Q: What does HSE06 (partly with r²SCAN force constants) + T-matrix and Boltzmann transport give for indium-site manganese (Mn(In)) in rhombohedral ZnInGaO4 (space group R3m, no. 160) (ordered structure, charge state +1, 3 unpaired electrons, phonon-carrier scattering neglected, defect concentration 1×10²⁰ cm⁻³, directionally averaged) (remark: the same calculation in r2SCAN missed its lab check on dopants that give free carriers; the defect's scattering is probably a little low; leaves out scattering by the defect's spin or reorientation; the change in the bonds probably reaches beyond the atoms calculated; the real, disordered material conducts heat much less well)?
A: The lattice thermal conductivity at 200 K is 36.5 W/(m K), the lattice thermal conductivity at 400 K is 15.8 W/(m K) and the lattice thermal conductivity at 600 K is 10.1 W/(m K).

Q: What does r²SCAN + T-matrix and Boltzmann transport give for interstitial As in MgO (space group Fm-3m) (charge -1, no free-carrier scattering, 1e20 defects/cm³) (remark: this method missed its lab check on dopants that give free carriers; the defect's scattering is probably a little low)?
A: The lattice thermal conductivity at 200 K is 36.6 W/(m K), the lattice thermal conductivity at 400 K is 23.5 W/(m K) and the lattice thermal conductivity at 600 K is 16.9 W/(m K).